Simulation summary

We ran r²SCAN on Ca₂AgIn₅ (space group I4/mmm) and found that its ħω_p is 5.93 eV, its root mean square (RMS) electron velocity on the Fermi surface is 8.35 ×10⁵ m/s, its ρλ is 12.6 ×10⁻¹⁶ Ω m², its minimum plasma frequency is 5.54 eV, its maximum plasma energy ħω_p is 6.12 eV and its ρλ product along the best axis is 11.9 ×10⁻¹⁶ Ω m².